First-principles data

Ru3Sn2 [R-3m] by PET-OMat-S (machine-learned potential) → lowest optical phonon at the zone centre (negative if imaginary) 57.22 cm⁻¹
ordered Si0.5Ge0.5 [Pmma], -0.8% strain applied along the [001] axis by Tersoff (force field) → lowest optical phonon at the zone centre (negative if imaginary) 179.0 cm⁻¹
Na6VWO8 [P2] by PET-OMat-S (machine-learned potential) → lowest optical phonon at the zone centre (negative if imaginary) -270.0 cm⁻¹
Ge5Si3 [P3m1], +3.6% uniaxial strain along [1-100], other dimensions held by PBEsol → lowest optical phonon at the zone centre (negative if imaginary) 50.36 cm⁻¹
Pt2CuAl6 [I4/mmm], +0.75% equibiaxial strain in (001) by MACE-MPA-0 (machine-learned potential) → lowest optical phonon at the zone centre (negative if imaginary) 80.83 cm⁻¹
BaSrTi2O6 [P4mm] by PBEsol → lowest optical phonon at the zone centre (negative if imaginary) -81.25 cm⁻¹, mean electronic relative permittivity 6.270, long-wavelength refractive index (mean over directions) 2.504, birefringence (extraordinary less ordinary index) -0.090 [expt.: Ba0.5Sr0.5TiO3 (alloy, Pm-3m): electronic permittivity = 5.43 (298 K, square of refractive index, film deposited at 25% OMR, refractive index squared), refractive index = 2.37 (film, at 600 nm, 298 K)]
TiS2 [P-3m1] by vdW-DF-cx → lowest optical phonon at the zone centre (negative if imaginary) 152.0 cm⁻¹
L21 AuAgZn2, +2.4% equibiaxial strain in (001) by PBE → lowest optical phonon at the zone centre (negative if imaginary) 103.7 cm⁻¹
Hf2ZrC2N [P3m1] by PET-OMat-S (machine-learned potential) → lowest optical phonon at the zone centre (negative if imaginary) 107.3 cm⁻¹
Cu3SbP2Cl2 [Fmm2] by PET-OMAD-S (machine-learned potential) → lowest optical phonon at the zone centre (negative if imaginary) -46.12 cm⁻¹
Ba3Ti2SnO9 [Cmmm] by SevenNet-0 (machine-learned potential) → lowest optical phonon at the zone centre (negative if imaginary) -276.8 cm⁻¹
CaC2-type LuC2 by r2SCAN → lowest optical phonon at the zone centre (negative if imaginary) 318.4 cm⁻¹
ordered CdSe0.5Te0.5 [P3m1] by PBE → lowest optical phonon at the zone centre (negative if imaginary) 30.73 cm⁻¹
CuO [P42/mmc], +1.2% uniaxial strain along [001] by LDA → lowest optical phonon at the zone centre (negative if imaginary) 173.4 cm⁻¹
ScAl3C3 [P63/mmc], ε_biax = +2.25% in the (0001) plane, all other strains zero by PET-OMAD-S (machine-learned potential) → lowest optical phonon at the zone centre (negative if imaginary) 50.14 cm⁻¹
BN, sheet, -1.2% uniaxial strain along a shortest lattice vector by non-SCC DFTB+LJ (tight binding) → lowest optical phonon at the zone centre (negative if imaginary) 705.4 cm⁻¹
ZrSi5C6 [P3m1] by GFN1-xTB (tight binding) → lowest optical phonon at the zone centre (negative if imaginary) 41.20 cm⁻¹
NbPO5 [P4/nmm], -3% equibiaxial strain in (001) by RPBE → lowest optical phonon at the zone centre (negative if imaginary) -101.1 cm⁻¹
La4O4SSe [P2/m] by PBE → lowest optical phonon at the zone centre (negative if imaginary) 88.26 cm⁻¹
YSc4InN6 [P4mm] by MACE-MPA-0 (machine-learned potential) → lowest optical phonon at the zone centre (negative if imaginary) 98.31 cm⁻¹
rock-salt HfC [Fm-3m], +1% biaxial strain in the (001) plane by PET-OMAD-S (machine-learned potential) → lowest optical phonon at the zone centre (negative if imaginary) 364.6 cm⁻¹
wurtzite GaN by GFN1-xTB (tight binding) → lowest optical phonon at the zone centre (negative if imaginary) 97.11 cm⁻¹
MgZnSSe [P3m1] by PBE → lowest optical phonon at the zone centre (negative if imaginary) 69.57 cm⁻¹
K3Cl2I [P-6m2], at 2 GPa by LDA → lowest optical phonon at the zone centre (negative if imaginary) 66.57 cm⁻¹, mean electronic relative permittivity 2.898
ordered Ge1.5Si1.5N4 [R3] by MACE-MPA-0+D3(BJ) (machine-learned potential) → lowest optical phonon at the zone centre (negative if imaginary) 167.6 cm⁻¹
In2S [Pn-3m] by WC → lowest optical phonon at the zone centre (negative if imaginary) -181.9 cm⁻¹
ZnO [F-43m], ε_biax = -4.5% in the (110) plane, all other strains zero by PET-OMat-S (machine-learned potential) → lowest optical phonon at the zone centre (negative if imaginary) 420.0 cm⁻¹
Al2InGa3As6 [P31m] by GFN1-xTB (tight binding) → lowest optical phonon at the zone centre (negative if imaginary) 33.76 cm⁻¹
ordered Ge0.5Si0.5O2 [Cmmm], shear strain of +1.12% between the [001] and [100] directions by PBE+D3(BJ) → lowest optical phonon at the zone centre (negative if imaginary) 162.1 cm⁻¹
W2MoSi6 [C222], -1.2% equibiaxial strain in (100) by r2SCAN → lowest optical phonon at the zone centre (negative if imaginary) 165.1 cm⁻¹
TiCrB [P-62m] by PET-OMat-S (machine-learned potential) → lowest optical phonon at the zone centre (negative if imaginary) 182.6 cm⁻¹
Cd2Zn2S3Se [P3m1], ε_biax = +3% in the (0001) plane, all other strains zero by PBEsol → lowest optical phonon at the zone centre (negative if imaginary) 32.15 cm⁻¹